formula & case & theory & remark & log10 of the net turnover frequency in s⁻¹ at 150 °C, neglecting competing reactions & log10 of the net turnover frequency in s⁻¹ at 250 °C, neglecting competing reactions & log10 of the net turnover frequency in s⁻¹ at 350 °C, neglecting competing reactions \\
\hline
a-SiO2 with an OH site density of 4.1 sites/nm² & reaction Mo(CO)6 → Mo(CO)5* + CO at a full inhibitor layer of 1,3-dimethylimidazol-2-ylidene (bound by IMe + H* → C5H9N2*; 0.7 per nm²), at a gas pressure of 10 Pa, in a 1.45 nm² simulation cell & transition-state theory on r2SCAN+rVV10 & not checked against measurements; an unconfirmed saddle; one patch of a glass that a learned potential made; the slab has a lower form; with estimated vibrations & -6.4 & -5.2 & -4.4 \\